Simulation summary

DFT (r2SCAN) predicts that the Tm-Ru-In compound Tm5RuIn4 (P4/mmm) (remark: 4f moments left out) has a total magnetic moment per atom of 0.02 μB/atom.